| Formula | Space group | Case | Functional | WF [eV] |
|---|---|---|---|---|
| cubic BaBiO3 | Fm-3m | (211) surface, ending in half a plane of BaBiO over 2 O | r2SCAN | 3.53 |